Calculated properties

Compound	Symmetry	experimental value	Functional	Result
monoclinic Eu$_2$SiSe$_4$	P2$_1$/m, #11	-	r2SCAN+rVV10	Bader partial charge averaged over Eu sites 1.48 e; Bader partial charge averaged over Si sites 2.25 e; Bader partial charge averaged over Se sites -1.30 e
C-type CrP3O9	Cc	-	r2SCAN+U	Pugh's ductility index (B/G) 1.15; longitudinal speed of sound 6.64 km/s; speed of sound (transverse waves) 4.21 km/s; average elastic wave velocity v$_m$ 4.63 km/s; Debye temperature θ$_D$ 604 K; minimum lattice thermal conductivity 1.6 W/(m·K)
LaVN2	C2	-	r2SCAN	partial DOS of La 5d states at E$_F$ per eV and La atom 0.23; partial DOS of La 4f states at E$_F$ per eV and La atom 0.063; partial DOS of V 3d states at E$_F$ per eV and V atom 0.46; partial DOS of N 2p states at E$_F$ per eV and N atom 0.054
monoclinic NaCu$_2$H$_3$S$_2$O$_{10}$	C2/m, #12	refractive index 1.655 (natrochalcite, at 589 nm)	r2SCAN shifted to the HSE06 gap	n at 589 nm along the indicatrix axis 25° from the crystallographic c axis 1.63; index of refraction along b at a wavelength of 589 nm 1.67; RI at 589 nm (vibration direction 54° from a) 1.76